First-principles data

BN in the cubic F-43m structure with 1.56% of the N atoms replaced by C (1.3×10²¹ cm⁻³), periodic array of neutral dopants, at the undoped r2SCAN lattice, a competing form, site symmetry -43m by r2SCAN (remark: not checked against measurements) => energy above the most stable configuration (3m site symmetry) 0.06 eV, average bond length around C 1.568 Å, shift of C away from its nominal lattice site 0.00 Å